DFT results

| crystal | system | method | remark | Arrhenius activation energy for molecular desorption (250 °C) [eV] | base-10 logarithm of the Arrhenius A factor for non-dissociative desorption in s⁻¹ at 250 °C | log10 of the rate constant for non-dissociative desorption in s⁻¹ at 150 °C | log10 of the rate constant for non-dissociative desorption in s⁻¹ at 250 °C | log10 of the rate constant for non-dissociative desorption in s⁻¹ at 350 °C |
|---|---|---|---|---|---|---|---|---|
| a-HfO2 with an OH site density of 6.7 sites/nm² | trimethylgallium adsorbed on a full inhibitor layer of butanethiol (bound by BuSH + OH* → C4H9S* + H2O; 3.3 per nm²), less one molecule per cell,, 1.19 nm² cell | transition-state theory on r2SCAN+rVV10 | not checked against measurements; one patch of a glass that a learned potential made; with estimated vibrations | 0.97 | 19.1 | 7.6 | 9.8 | 11.3 |